First-principles data

cubic In1 O3 W1 [Pm$\bar{3}$m] (uniaxial [001] strain of +1.5%, laterally clamped) was studied in PET-OMat-S (machine-learned potential), where its strain energy equals 2.715 meV/atom and its longitudinal stress in uniaxial tension (+) or compression (−) equals 4.095 GPa. cubic Co2 Mo1 [Fd$\bar{3}$m] ((001) plane strained biaxially by +1.2%) was studied in PET-OMat-S (machine-learned potential), where its strain energy equals 4.172 meV/atom and its half-trace of the in-plane stress tensor (compression negative) equals 4.532 GPa. Within PET-OMat-S (machine-learned potential), Ge2SiN4 [I-42d] (-2.4% biaxial strain in the (001) plane) is found to have a strain energy of 11.53 meV/atom and a half-trace of the in-plane stress tensor (compression negative) of -6.802 GPa. A-lanthanum oxide ((0001) plane strained biaxially by -0.5%) was studied in SevenNet-0 (machine-learned potential), where its strain energy equals 0.523 meV/atom and its half-trace of the in-plane stress tensor (compression negative) equals -1.010 GPa. orthorhombic Hf1 Se4 V1 [Cmmm] (uniaxially strained by +3% along [100]) was studied in PET-OMat-S (machine-learned potential), where its strain energy equals 7.251 meV/atom and its longitudinal stress in uniaxial tension (+) or compression (−) equals 3.222 GPa. Within LDA, trigonal cadmium metaarsenate (CdAs$_{2}$O$_{6}$) [P$\bar{3}$1m] ((0001) plane strained biaxially by +1.5%) is found to have a strain energy of 5.932 meV/atom and a half-trace of the in-plane stress tensor (compression negative) of 5.739 GPa. Ruddlesden–Popper Ba$_{3}$Zr$_{2}$O$_{7}$ (+4.5% shear deformation between [110] and [001]) was studied in rigid-ion Morse (force field), where its strain energy equals 4.035 meV/atom and its shear stress σ$_{s}$ equals 1.811 GPa. Within rigid-ion Morse (force field), monoclinic Mg3 O5 Zn2 [C2/m] ((001) plane strained biaxially by -1.6%) is found to have a strain energy of 5.444 meV/atom and a half-trace of the in-plane stress tensor (compression negative) of -6.044 GPa. Within MACE-MPA-0 (machine-learned potential), trigonal N6 Ta1 W4 Zr1 [P3m1] ((0001) plane strained biaxially by +1%) is found to have a strain energy of 1.688 meV/atom and a half-trace of the in-plane stress tensor (compression negative) of 2.593 GPa. Within LDA, trigonal Cd2 Hg2 S3 Se1 [P3m1] ((10$\bar{1}$0) plane strained biaxially by -1%) is found to have a strain energy of 1.091 meV/atom and a half-trace of the in-plane stress tensor (compression negative) of -0.698 GPa. orthorhombic Fe1 Mn1 Pt2 [Pmmm] (uniaxially strained by -1% along [010]) was studied in PET-OMat-S (machine-learned potential), where its strain energy equals 0.959 meV/atom and its longitudinal stress in uniaxial tension (+) or compression (−) equals -2.233 GPa. orthorhombic Cu1 Sn4 [Ccce] ((001) plane strained biaxially by -2%) was studied in PBE, where its strain energy equals 6.617 meV/atom and its half-trace of the in-plane stress tensor (compression negative) equals -1.897 GPa. Within r2SCAN, Ba2TiSi2O8 [P4bm] (+1.5% biaxial strain in the (001) plane) is found to have a strain energy of 4.376 meV/atom and a half-trace of the in-plane stress tensor (compression negative) of 3.453 GPa. Within rev-vdW-DF2, monoclinic zirconium triselenide (ZrSe$_{3}$) [P2$_{1}$/m] (uniaxially strained by +1.5% along [100]) is found to have a strain energy of 1.319 meV/atom and a longitudinal stress in uniaxial tension (+) or compression (−) of 1.295 GPa. orthorhombic Fe1 Ni1 Si2 [Pmn2$_{1}$] ((001) plane strained biaxially by -3%) was studied in PBEsol, where its strain energy equals 24.82 meV/atom and its half-trace of the in-plane stress tensor (compression negative) equals -11.66 GPa. Within PBEsol, Sc3AlN4 [P4/mmm] (+2.4% uniaxial strain along [110], other dimensions held) is found to have a strain energy of 6.920 meV/atom and a longitudinal stress in uniaxial tension (+) or compression (−) of 8.638 GPa. Within PET-OMAD-S (machine-learned potential), a sheet of Sn2ZnO3 (+2% biaxial strain in its plane) is found to have a strain energy of 5.534 meV/atom and a mean in-plane 2D stress (positive = tensile) of 1.204 N/m. trigonal As2 Be2 Ca1 [P$\bar{3}$m1] (uniaxially strained by -1% along [0001]) was studied in r2SCAN, where its strain energy equals 0.823 meV/atom and its longitudinal stress in uniaxial tension (+) or compression (−) equals -1.445 GPa. Within PBE, zinc-blende SiGe ((110) plane strained biaxially by +3.6%) is found to have a strain energy of 29.28 meV/atom and a half-trace of the in-plane stress tensor (compression negative) of 5.573 GPa. monoclinic Cr1 Cu1 Hf1 Se4 [P2/m] (uniaxially strained by -1% along [001]) was studied in PET-OMat-S (machine-learned potential), where its strain energy equals 0.419 meV/atom and its longitudinal stress in uniaxial tension (+) or compression (−) equals -0.609 GPa. RbLaAsCl [R3m] (+0.5% biaxial strain in the (0001) plane) was studied in SevenNet-0 (machine-learned potential), where its strain energy equals 0.371 meV/atom and its half-trace of the in-plane stress tensor (compression negative) equals 0.343 GPa. Within PET-OMat-S (machine-learned potential), tetragonal Hf1 O8 Si2 Zr1 [I$\bar{4}$m2] (under biaxial strain of -4.5% in the (110) plane, other dimensions fixed) is found to have a strain energy of 78.47 meV/atom and a half-trace of the in-plane stress tensor (compression negative) of -27.67 GPa. corundum vanadium sesquioxide ((0001) plane strained biaxially by +1.5%) was studied in SevenNet-0 (machine-learned potential) (remark: doubtful: it relaxed to a cell whose proportions differ from the given one's by over 8%), where its strain energy equals 3.221 meV/atom and its half-trace of the in-plane stress tensor (compression negative) equals 3.230 GPa. Within CHGNet 0.3.0 (machine-learned potential), monoclinic Li1 Mn3 Na1 O6 [C2] (uniaxially strained by +3% along [100]) is found to have a strain energy of 3.897 meV/atom and a longitudinal stress in uniaxial tension (+) or compression (−) of 3.776 GPa.